Simulation summary

Hg₂Ge₂SeS (space group Fmm2, orthorhombic) | DFT-LDA (remark: doubtful: it includes the strain energy of another functional's geometry) | formation energy -0.07 eV/atom
Li2HgSiSe3Te (space group Cc) | MACE-MPA-0 (machine-learned potential) | formation energy -0.66 eV/atom
Ti₅Co₃ (space group P4/mmm, tetragonal) | r2SCAN meta-GGA | formation energy -0.32 eV/atom
ScGa₃Al₃Sb₇ (space group R3m, rhombohedral) | HSE06 hybrid DFT (remark: doubtful: it includes the strain energy of another functional's geometry) | formation energy -0.30 eV/atom